[an optimally tuned hybrid (PBE-based)] β-vanadium(V) oxide: calculated band gap indirectness (E_dir − Eg) from the optimally tuned hybrid = 0.31 eV, tuned short-range Hartree–Fock exchange fraction = 16.2 %, quadratic spread of the Wannier function used to tune the functional = 1.21 Å²